First-principles data

HSE06 predicts that a silicon substitutional on gallium adjacent to a manganese substitutional on gallium in wurtzite gallium nitride in P6_3mc (charge 0, spin 5/2, about Cs symmetry, nucleus: Ga with 4 N at 1.91 to 1.96 Å, 3.2 Å from the atom with the most spin, mean of 2 alike) has a CQ(⁶⁹Ga) of -10.8 MHz, an electric field gradient asymmetry parameter of 0.32, a net unpaired spin inside the atomic Voronoi polyhedron of 0.009 electrons, a s-projected spin magnetization within the atom's PAW sphere of 0.002 electrons, a PAW-sphere p spin population of the atom of 0.003 electrons and a Nd↑ − Nd↓ in the atom's PAW sphere of 0.003 electrons. PBEsol on HSE06 geometries gives Se on O's site in beta-Ga2O3 in C2/m (charge +3, spin 1/2, on the O site with 3 Ga at a mean 1.91 Å, about C1 symmetry, nucleus: Ga with 4 O at 1.81 to 1.89 Å, 3.1 Å from the atom with the most spin) (remark: this charge is never the stable one; the sign means little, as η is near 1) a CQ(⁶⁹Ga) of 14.3 MHz.